Calculations on Ti3SO5 (P31m) with HSE06+D3(BJ) (remark: doubtful: the cell and its end members may not have kept one structure) yield an energy of mixing from TiS2 and TiO2 in the P-3m1 structure of 29.15 meV/atom.